Simulation summary

compound & symmetry & system & functional & energy relative to the Pm order with 60% unlike pairs [meV/atom] \\
\hline
In2Ga3Al3N8 & Pm, no. 6 & Pm ordering, 53% unlike pairs & r²SCAN & -0.364 \\